DFT results

According to r2SCAN with half a core hole, an O atom (neighbours Ga at 1.80 Å (which has 4 O), Ga at 1.85 Å (4 O), Zn at 2.00 Å (4 O); 3.36 Å from the defect) at an O vacancy (charge +2; the missing O was bonded to 2 Ga and 1 Zn; nearest metals Zn at 2.6 Å, Ga at 2.9 Å, Ga at 3.0 Å, Ga at 3.1 Å and Ga at 3.2 Å) in amorphous Ga-Zn oxide (Ga:Zn = 2:1) (remark: such values missed their lab check; a learned potential made the glass) has a defect-induced shift of the same atom's O K-edge onset of 0.10 eV and a centre-of-gravity shift of the O K-edge absorption spectrum with respect to the same atom in the defect-free cell of 0.03 eV. At the r2SCAN + T-matrix level, Se on O's site in wurtzite ZnO (P63mc) (neutral) (remark: not checked against measurements) shows a first (lowest) phonon-scattering resonance frequency, from phase shifts, whether sharp or broad of 2.2 THz. According to DFT-r2SCAN, the complex formed by interstitial hydrogen and a silicon vacancy defect in alpha-quartz O2Si (net magnetization 0 μB (q = -1), 1 μB (q = -2)) (remark: one charge is never the lowest (negative U)) has a total mass-weighted distortion ΔQ (-1/-2) of 6.86 amu^½ Å and a largest shift in atomic position between the relaxed -1 and -2 charge states of 1.09 Å. According to RPBE on r2SCAN geometries, Ga on N's site in HfN (Fm-3m) (rich limits set by the pure elements or spontaneous vacancies, ignoring other compounds) (remark: not checked against measurements) has a Ga impurity formation energy in the Hf-rich limit, referenced to bulk Ga of 3.54 eV and a Ga impurity formation energy in the N-rich limit, referenced to bulk Ga of 4.31 eV. At the r2SCAN+rVV10 level, substitutional strontium on the germanium site in Ge4SSe3 (No. 2) (ordered alloy, Wyckoff 2i, site coordination 1 S + 2 Se, d_avg = 2.53 Å) shows a Bader charge of the Sr atom in charge state 0 of 1.49 e. According to r2SCAN ΔSCF on r2SCAN+rVV10 geometries, a C atom (bonded to 3 H and N) of intact adsorbed HNEtMe on clean Cu(111) (adsorbate coverage of 1.14 per nm²) (remark: its lab check passed, but had no case like this) has an E_B(C 1s) (E_F = 0, calibrated to one experimental line) of 285.81 eV. At the DFT-HSE06 level, interstitial H near the SiO2/GaN interfaces on both polar faces (1.5 Å into the amorphous SiO2 from interface 1, the Ga face, (0001), of GaN against SiO2, bonded to 1 O at charge +1, bonded to 1 Ga at charge -1) (remark: one site in one model; a metastable level; the H stays a proton, with its electrons on the stack's own atoms; this method missed its lab check; includes rebonding) shows a mass-weighted distortion ΔQ (0/-1) of 3.9 amu^½ Å. According to r2SCAN+rVV10, a shorted capacitor of polar (Pca21) HfO2 (001) between Ti-ended TiN(111) electrodes (8 cation planes thick, rock-salt TiN strained to fit the film, abrupt single-domain model, polarization counted from cubic fluorite, with 1/2 O removed for each outermost cation at its top interface, polarized toward the top interface, planes counted from the interface that the polarization points away from) (remark: not checked against measurements) has a local density of states at the Fermi energy in cation plane 1 of 0.24 per eV per cation, a local density of states at the Fermi energy in cation plane 2 of 0.013 per eV per cation, a local density of states at the Fermi energy in cation plane 3 of 0.0018 per eV per cation, a local density of states at the Fermi energy in cation plane 4 of 0.00050 per eV per cation, a local density of states at the Fermi energy in cation plane 5 of 0.0031 per eV per cation and a local density of states at the Fermi energy in cation plane 6 of 0.036 per eV per cation. At the RPBE//r2SCAN+rVV10 level, the reaction Ga* + 3 F* + Htfac(g) → Ga vacancy + GaF2(tfac)(g) + HF(g) (tfac = trifluoroacetylacetonate) at a top Ga atom (originally bonded to 5 F) on GaF3(01-12) at its fivefold site (in-plane supercell area: 2.01 nm2) (remark: r2SCAN+rVV10 missed its lab check on which materials etch) shows an overall energy of reaction per atom etched of 1.71 eV. At the PBEsol ΔSCF on r2SCAN+rVV10 geometries level, a surface Hf atom (bonded to 6 O, and to Cl of the adsorbate; 1.8 Å below the adsorbate-free surface's top heavy atom; one of 2 alike) beside intact adsorbed SiMeCl3 on HfO2(-111) (monoclinic, hydroxylated, 2.3 terminal OH nm⁻² + 2.3 bridging OH nm⁻²) (adsorbate coverage of 0.76 per nm²) (remark: its lab check passed, but had no case like this; at best metastable, as a reacted form is lower; less sure for a transition metal in a compound) shows a Hf 4f7/2 relative binding energy (substrate line set to zero) of 0.05 eV. According to DFT-HSE06, the complex formed by an oxygen vacancy defect and substitutional tungsten on the hafnium site in HfO4Zr (No. 7) (polar orthorhombic phase, Hf and Zr in alternate (001) planes, charge +3, spin 1/2, on the O site with 2 Hf and 2 Zr at a mean 2.19 Å, about C1 symmetry, nucleus: Hf with 7 O at 1.98 to 2.83 Å, 3.96 Å from the atom with the most spin) (remark: hardly checked against measurements for such a metal; the isotropic part lacks core polarization) has a principal component of A(¹⁷⁷Hf) with the smallest absolute value of 4.36 MHz, a ¹⁷⁷Hf A-tensor eigenvalue of intermediate magnitude of 4.48 MHz and a ¹⁷⁷Hf A-tensor eigenvalue of largest magnitude of 5.82 MHz. At the DFT-r2SCAN level, NbAl3 (I4/mmm) (D022 structure, in uniaxial strain normal to (110), lateral lattice held) shows a volume change at 18% tensile strain of 18.0 %, a volume change at 21% tensile strain of 21.0 %, a volume change at 24% tensile strain of 24.0 % and a volume change at 27% tensile strain of 27.0 %.